First-principles data

DFT-PBE gives a nanosheet of InS (lattice parameters set to InSe values) an electron affinity (EA) of 5.13 eV.